Calculated properties

crystal; symmetry; case; method; formation energy [eV per atom]
Ag2InTe3; P-1; no spin; r2SCAN+rVV10; -0.19
tetragonal Sr4Bi2S; I4/mmm, no. 139; -; r2SCAN+rVV10; -1.43
monoclinic ordered In1.75Ga0.25Se5; Cm, no. 8; -; r2SCAN+rVV10; -0.43
tetragonal YTaPt6; P4/mmm, no. 123; -; DFT (r2SCAN); -0.92
Ba5Ir4VO18; P1; -; DFT (r2SCAN); -1.86
Ba2CuScO4; P4/mmm; -; hybrid DFT (HSE06); -2.65
monoclinic Sr2CeIrO6; P2_1/c, no. 14; -; DFT (r2SCAN); -2.64
tetragonal CaMg4Pd2; P4_2/mnm, no. 136; -; DFT (r2SCAN); -0.47
hexagonal Ra3Ga5; P6_3/mmc, no. 194; -; DFT (r2SCAN); -0.40
monoclinic Sc4AuGa3; Pm, no. 6; -; r2SCAN+rVV10; -0.71
monoclinic Ba3Ti4O9; C2, no. 5; -; r2SCAN+U; -3.14
tetragonal HfTi2Al5; I4/mmm, no. 139; -; DFT (r2SCAN); -0.46